Simulation summary

Crystal & Space group & Method & Elastic tensor component C44 [GPa] & Elastic tensor component C55 [GPa] & Elastic tensor component C66 [GPa] \\
\hline
SrPd5Si2 & Immm & r2SCAN & 33.4 & 71.3 & 55.9 \\